Simulation summary

| formula | symmetry | system | theory | remark | highest zone-center phonon [cm⁻¹] |
|---|---|---|---|---|---|
| TlAlF₄ | P4/mmm | - | GGA-PBEsol | without LO-TO splitting | 620 |
| Bi₂O₂Se | I4/mmm | (110)-plane biaxial strain: +2.4% | GGA-PBEsol | without LO-TO splitting | 444 |
| MnCoAgGe | F4̄3m | - | PET-OMat-S (machine-learned potential) | without LO-TO splitting | 202 |
| NbTa | P4/mmm | on the lattice of HfTa | AM05 | without LO-TO splitting | 153 |